Y₄AuAl₃ (110) (P4/mmm), 7.6 Å film by r2SCAN+SOC -> WF 3.65 eV
CaAuZn₂ (001) (Cmcm), 10.2 Å film by r2SCAN -> WF 3.89 eV